First-principles data

Calculations on an N atom (in C4H12HfN2; bonded to 2 C and Hf) of the adsorbed product of the step Hf(NMe2)3* → Hf(NMe2)2* + NMe2* (earlier: Hf(NMe2)4 dissociates at its bond to NMe2) on bare amorphous InGaZnO4 substrate (at a coverage of 0.86/nm²) with PBEsol ΔSCF on r2SCAN+rVV10 geometries (remark: not checked against measurements; one small patch, and a learned potential made the glass; the product may have lower forms) yield a ΔEB(N 1s) vs. N bonded to 2 C and 1 Hf in Hf(NMe2)4(g) of 0.11 eV.

With harmonic transition-state theory on r2SCAN+rVV10//rev-vdW-DF2, we obtain for the dissociation of adsorbed WCl into adsorbed W and Cl on the Si-terminated (112) surface of tetragonal WSi2 at an initial oxygen coverage of 14.5 atoms/nm² (cell cross-section 1.24 nm^2) (remark: the same calculation in rev-vdW-DF2 missed its lab check on clean surfaces' barriers; the surface itself rearranges; the layer rearranges into a higher form than its reference, and a lower one may exist; an adsorbed state may be short-lived; the layer has a lower arrangement that the search missed; the barrier may be too high, as the path starts above the reactants' lowest state; may include a further rebuilding of the surface; no saddle, and the path may rise further) a log10 of the reverse rate coefficient in s⁻¹ per surface site at 300 °C, for unit coverages of the reacting species of -4.6.

With PBE0-D3(BJ)//ωB97X-D3(BJ), we obtain for the gas-phase dissociative ionization e⁻ + CrO2(OH)(OiPr) → CrO(OH)(OiPr)⁺ + O + 2 e⁻ (remark: not checked against measurements; the double hybrid and the other functionals disagree) a thermochemical threshold at 0 K of 12.71 eV.

Calculations on the gas-phase dissociative ionization e⁻ + Fe(cod) → Fe⁺ + cod + 2 e⁻ (cod: 1,5-cyclooctadiene) with B2GP-PLYP-D3(BJ)//ωB97X-D3(BJ) (remark: not checked against measurements; a ground state's spin is unsure) yield a thermochemical threshold at 0 K of 8.23 eV.

Calculations on one impact of a neutral 25 eV Ar atom on monoclinic-phase ZrO2(-111) without adsorbates (normal incidence, impact parameters 0.79 Å to O (1.2 Å deep) and 1.61 Å to Zr (1.2 Å deep), slab at 0 K, depth measured from the topmost host atom, positive inward) with r2SCAN molecular dynamics (remark: one trajectory, not a mean) yield a total kinetic energy of the slab atoms after 1.2 fs of 0.00 eV, a total kinetic energy of the slab atoms after 7.1 fs of 0.00 eV, a total kinetic energy of the slab atoms after 13 fs of 0.00 eV, a total kinetic energy of the slab atoms after 18.9 fs of 0.03 eV, a total kinetic energy of the slab atoms after 25 fs of 0.66 eV and a total kinetic energy of the slab atoms after 31.7 fs of 5.65 eV.

Calculations on an O atom (of a hydroxyl; neighbours Ga at 1.92 Å (which has 5 O), In at 2.08 Å (5 O); H at 0.980 Å; 0.98 Å from the defect) at interstitial H (charge +1; as a hydroxyl; nearest metals Zn at 2.3 Å, Ga at 2.5 Å, In at 2.6 Å, In at 3.4 Å and In at 3.4 Å) in non-crystalline In–Ga–Zn oxide with [In]:[Ga]:[Zn] = 4:1:1 (broadening of 1 eV, energy axis shifted so the ZnO peak matches experiment) with LAK with a full core hole on r2SCAN geometries (remark: not checked against measurements; a learned potential made the glass; includes a lasting rearrangement of the glass) yield an oxygen K-edge photoabsorption cross section at peak 1 of 2 of 1.23 Mb and an O K-edge XAS peak cross-section (peak 2 of 2) of 0.87 Mb.

Calculations on O replacing As complexed with a Ga-site vacancy (OAs–VGa) in zinc blende GaAs (total spin moment of 1 μB in the -1 charge state and 0 μB in the -2 charge state) with r2SCAN meta-GGA yield a mass-weighted displacement ΔQ between charge states -1 and -2 of 2.26 amu^½ Å and a largest atom displacement on changing charge state, -1/-2 of 0.09 Å.

Calculations on an O atom (in C10H14IrO4; bonded to C and Ir; O-C 1.28 Å, O-Ir 2.04 Å) of the adsorbed product of the step O-H* + Ir(acac)3 → O-Ir(acac)2* + Hacac on hydroxylated α-Al2O3 (0001) facet with bridge-bonded OH at a surface concentration of 15.3/nm² (at a coverage of 0.73/nm²) with PBEsol ΔSCF on r2SCAN+rVV10 geometries (remark: its lab check passed, but had no case like this; the product may have lower forms) yield a BE(O 1s) relative to E_vac of the surface prior to adsorption (single-line experimental calibration) of 535.45 eV and an O 1s chemical shift referenced to the substrate's own O 1s line of 1.11 eV.

Calculations on the etch step H(g) → H (on the site's neighbour Ge), with the surface's Ge-Ge parted (the first reaction of H• near the Ge-Ge back bond of (*Ge)3GeF) on F-Ge(111) surface with each top Ge atom singly terminated (supercell cross-section 1.25 nm²) with r2SCAN+rVV10 (remark: this method missed its lab check on barriers; another bond may react more easily; no saddle was found; semilocal DFT tends to lower or remove radicals' barriers) yield a forward barrier from the starting geometry of the path of 0.00 eV.

With HSE06 on r2SCAN geometries, we obtain for B-doped AlN (P63mc, 2.78% of Al sites substituted, 1.3×10²¹ cm⁻³) (neutral dopants in a periodic supercell, undoped r2SCAN lattice parameters, without SOC) (remark: this method missed its lab check) a calculated shift in bandgap energy from the undoped to the doped crystal (host-like band edges) of -0.125 eV.

With optB88-vdW//rev-vdW-DF2, we obtain for H loss from SiH3Cl* to form SiH2Cl* and H* on the Si-terminated (111) facet of C54-type TiSi2 already bearing 5.9 I adatoms per nm² (cell cross-section 1.36 nm^2) (remark: the same calculation in rev-vdW-DF2 missed its lab check on clean surfaces' barriers; the layer has a lower arrangement that the search missed; the saddle has no imaginary mode on a rigid slab; the surface itself rearranges; the layer rearranges into a higher form than its reference, and a lower one may exist; any barrier to entering the layer is left out) an ETS − E(gas-phase reactant) of 0.24 eV.

With HSE06 hybrid DFT, we obtain for P replacing N complexed with interstitial F (P_{N}–F_{i}) in wurtzite GaN (total spin moment of 0 μB in the +1 charge state and 1 μB in the 0 charge state) (remark: one charge is never the lowest (negative U); from an extrapolated curve; such values missed their lab check) a Franck–Condon relaxation energy in charge state 0 after a vertical transition from charge state +1 of 2.15 eV.

Calculations on the reaction NH3 → NH2* + H* (dissociative adsorption) on bare Au(111) surface (periodic surface cell, 1.16 nm²) with transition-state theory on r2SCAN+rVV10 (remark: this method missed its lab check on barriers) yield a log10 of the surface reaction rate constant in s⁻¹, starting from the adsorbed state, at 300 °C of -5.1 and a log10 of the surface reaction rate constant in s⁻¹, starting from the adsorbed state, at 400 °C of -2.5.

With PBEsol on rescaled r2SCAN geometries, we obtain for one O atom captured by the Si monovacancy in VSi2 in P6_222 (O adjacent to 1 Si and 2 V) (remark: not checked against measurements) a binding energy of interstitial oxygen to the vacancy excluding ZPE (positive for attraction) of 1.97 eV and an O–vacancy binding energy (relative to interstitial O, positive for attraction, with r2SCAN ZPE correction) of 1.99 eV.

With LAK + Landauer transport, we obtain for the W-decorated Σ9 (114)[1-10] symmetric tilt grain boundary in fcc Ir (sitting substitutionally on Ir positions, solute excess counted as 3.19 solute atoms per nm²) (remark: the same calculation in r2SCAN missed its lab check on pure metals' clean boundaries; a lower structure may exist; may not be converged) a change in specific resistance relative to the clean grain boundary of 0.175 fΩ m², an areal resistance of 0.745 fΩ m², a mean reflection coefficient for electrons of 60.1 % and an area-normalised Landauer conductance, G/A of 0.8065 ×10¹⁵ S/m².

Calculations on P on Ge's site next to interstitial O in zinc-blende SiGe in F-43m (an ordered alloy, charge 0, spin 1/2, about Cs symmetry, nucleus: Si with 4 Ge at 2.40 to 2.41 Å, 5.98 Å from the atom with the most spin, mean of 2 alike) with PBEsol on HSE06 geometries (remark: this charge is never the stable one; probably depends on the cell's size; sensitive to the k-mesh) yield a Voronoi atomic spin population ρ of 0.016 electrons.

With rev-vdW-DF2, we obtain for Al(N(CH3)2)3 adsorbed on Al/Sc-terminated Al3Sc(111) precovered with 2.0 (MeCp) per nm² (2.03 nm² cell) (remark: this method missed its lab check on clean surfaces; the surface itself rearranges) an adsorption energy E_ads (negative = bound) of -1.45 eV and a ΔE_ads relative to the clean surface (positive = weaker adsorption) of 0.58 eV.

With rev-vdW-DF2, we obtain for an ordered monolayer of the carboxylic acid C13H26O2 (R-COOH → RCOO* + ½ H2, R = dodecyl) on clean ruthenium (10-10) surface (4.36 × 10¹⁴ molecules/cm², 1 per cell) (remark: this kind of calculation missed its lab check; such tilts were far too large) a tail tilt angle θ from the surface normal of 40 °.

Calculations on Ni interstitial in a-LaAlO3 (charge state +3, averaged over the lowest-energy site in each cell) with r2SCAN meta-GGA (remark: this method missed its lab check; a learned potential made the glass) yield a distance between Ni and the closest atom of 1.80 Å.

Calculations on a trilayer slab of one MoS2 layer beneath two WS2 layers with atomic planes in the sequence AbA CaC AbA (stacking written from the bottom layer up, anion sites capitalized, lattice mismatch fully accommodated by strain) with rev-vdW-DF2 (remark: not checked against measurements; this method probably binds layers somewhat too strongly) yield an interlayer binding energy Eb per interface of 22.47 meV/Å^2.

Calculations on Sc on Si's site next to a vacancy of C in 4H-SiC in P63mc (4H polytype, charge -2, spin 1/2, on the hexagonal site of C and the quasi-cubic site of Si, about Cs symmetry, nucleus: C with 4 Si at 1.85 to 1.90 Å, 3.58 Å from the atom with the most spin, mean of 2 alike) with DD-PBE0 on HSE06 geometries yield a ¹³C Fermi contact term a of 8.87 MHz, an anisotropic ¹³C HFC A_aniso (A∥ = A_iso + 2A_aniso) of 1.88 MHz and a Voronoi atomic spin population ρ of 0.017 electrons.

Calculations on interstitial Cl (Cl_{i}) in rutile (TiO2) with r2SCAN meta-GGA (remark: the guest may have taken a host atom's site) yield a Bader charge of the Cl atom in charge state +5 of 2.13 e.

Calculations on Al on C's site next to B on C's site in C in Fd-3m (charge -1, spin 1/2, about C3v symmetry, nucleus: C with 4 C at 1.51 to 1.56 Å, 4.23 Å from the atom with the most spin, mean of 3 alike) with DD-PBE0 on HSE06 geometries yield a ¹³C Fermi contact term a of 3.22 MHz, an anisotropic ¹³C HFC A_aniso (A∥ = A_iso + 2A_aniso) of 1.18 MHz and a Voronoi atomic spin population ρ of 0.007 electrons.

Calculations on vacancy-assisted Fe migration in Ti2CN in I4_1/amd (ordered compound, not a random alloy, X_Ti–V_Ti pair (X = migrating atom)) with r2SCAN meta-GGA (remark: not checked against measurements) yield a solute–vacancy binding enthalpy at 0 K (positive when the pair is bound) of 0.04 eV.

Calculations on Sb on Y's site in cubic Y2O3 in Ia-3 (charge -3, spin 1/2, on the Y site with 6 O at a mean 2.28 Å, about C2 symmetry, nucleus: O with 3 Y at 2.20 to 2.23 Å, 3.26 Å from the atom with the most spin, mean of 2 alike) with HSE06 hybrid DFT (remark: this charge is never the stable one) yield an a_iso(¹⁷O) of -12.6 MHz, a ¹⁷O dipolar hyperfine coupling T (A∥ = a_iso + 2T) of -3.26 MHz, a ¹⁷O quadrupole coupling constant of -0.77 MHz, an EFG asymmetry (Vxx − Vyy)/Vzz of 0.75, a Voronoi atomic spin population ρ of 0.028 electrons and a spin-up minus spin-down s occupation in the atom's PAW sphere of 0.002 electrons.

Calculations on monolayer α-In2Se3-type Al2SeTe2 whose planes run Te, Al, Se, Al, Te from the bottom (polar initial geometry, 4-coordinated metal lower and 6-coordinated metal upper, then relaxed) with r2SCAN+rVV10 yield a unit-cell parameter of 4.012 Å.

With transition-state theory on r2SCAN+rVV10, we obtain for a single Rh atom adsorbed at an A-type, square-microfaceted step of Ag(111) (remark: this method missed its lab check on barriers; the adatom is metastable, as it's lower once it enters or rearranges the surface) a jump rate per path over the step edge to the lower terrace at 25 °C of 1.2 s⁻¹, a jump rate per path over the step edge to the lower terrace at 100 °C of 340 s⁻¹, a jump rate per path over the step edge to the lower terrace at 250 °C of 210000 s⁻¹ and a jump rate per path over the step edge to the lower terrace at 400 °C of 7.6e+06 s⁻¹.

With PBE0-D3(BJ)//ωB97X-D3(BJ), we obtain for the gas-phase protolysis MoCp2Cl2 + HI → MoCpCl2I + CpH (remark: the same calculation in ωB97M-V missed its lab check on activation energies) an enthalpy of the activated complex at 298 K relative to the separated-reactant asymptote (triplet route, elementary step 2 of 2) of 124.9 kJ/mol.

With rev-vdW-DF2, we obtain for an ordered monolayer of the phosphonic acid C12H27O3P (R-PO(OH)2 → RPO3H* + ½ H2, R = dodecyl) on clean aluminum (111) surface (4.15 × 10¹⁴ molecules/cm², 2 per cell) (remark: this kind of calculation missed its lab check; such tilts were far too large) a mean polar angle of the tail axes w.r.t. the surface normal of 42 °.

With ωB97M-V/SMD//B3LYP-D4, we obtain for the second intermediate in the aqueous oxidation of the Ge-Si bond of GeH(SiH3)(OH)-SiH3 (a cluster model of SiGe) by H2O2 with F⁻ (3 further explicit waters, etchant at 1 mol/L, its parts already together, multistep oxidation; at this point: with the bond whole) a WBI(Ge–Si_leaving) of 0.89, a q_IAO(central Ge) of 0.36 e and a charge of the departing Si atom in the intrinsic atomic orbital basis of 0.64 e.

With optB88-vdW//rev-vdW-DF2, we obtain for CH3CH2I* → C2H5* + I* on Rh(111) at a MeCp precoverage of 1.9 nm⁻² (cell cross-section 1.57 nm^2) (remark: the same calculation in rev-vdW-DF2 missed its lab check on clean surfaces' barriers; the clean surface's cell may differ in width) a ΔEa,app (covered − clean), with gas-phase reference states of 0.09 eV.

Calculations on the band of the O-H stretch of weakly hydrogen-bonded OH bonded to Si (the higher in wavenumber of 2 such; 3 modes per cell) at the reacting site before the step O-H* + MoCl5 → O-MoCl4* + HCl on α-cristobalite SiO2(101) surface with 4.9 single silanol groups per nm² (supercell cross-section 1.6 nm²) with rev-vdW-DF2 (remark: such values missed their lab check in r2SCAN+rVV10) yield an intensity-weighted ⟨ν̃_harm⟩ of 3622 cm^-1.